{"formula": "RuNi2AgAl4", "sg": "P4/mmm", "xc": "PBEsol", "elastic tensor component C33 [GPa]": 189.4, "elastic tensor component C44 [GPa]": 99.93, "Poisson's ratio (Hill)": 0.355, "longitudinal sound speed in the polycrystalline material [km/s]": 5.855, "polycrystalline shear wave velocity [km/s]": 2.777, "θ_D from elastic constants [K]": 394.7}